DFT results

compound  system  functional  lowest Wiberg bond order from Co to the ligand's amine N  highest Wiberg bond order from Co to the ligand's amine N  cobalt–hydroxo Wiberg bond order (WBO)  minimum cobalt–water Wiberg bond index  Co–H₂O Wiberg bond order (highest value)
[Co(C2H8N2)(OH)(H2O)2]⁺(aq)  trigonal bipyramidal, quartet, ligand bound by 2 amine N; ligand, in any protonation state: ethylenediamine  ωB97M-V/SMD//B3LYP-D4 with no outer waters  0.21  0.23  0.36  0.10  0.17